DFT results

Calculations on ordered Mg₀.₈Cd₀.₂S (I-4m2, #119) with DFT-r2SCAN yield a maximum directional lattice thermal conductivity at 300 K from the Boltzmann transport equation with r2SCAN of 15.20 W/m-K.

With DFT-r2SCAN, we obtain for MgBe2Te3 (Cmc21) (temperature: 300) a maximum directional lattice thermal conductivity at 300 K from the Boltzmann transport equation with r2SCAN of 18.43 W/m-K, a direction-averaged phonon thermal conductivity of the isotopically pure crystal at 300 K from the Boltzmann transport equation with r2SCAN of 20.52 W/m-K, a four-phonon (4ph) share of scattering among the phonons responsible for heat transport at 300 K from the Peierls–Boltzmann equation in r2SCAN of 11.6 %, a cutoff MFP giving half of the total lattice thermal conductivity at 300 K by the BTE with the r2SCAN meta-GGA of 121.5 nm, a κ_L along a at 300 K (BTE, r2SCAN) of 15.60 W/m-K and a lattice contribution to the thermal conductivity along b at 300 K (Boltzmann transport, r2SCAN meta-GGA) of 17.18 W/m-K.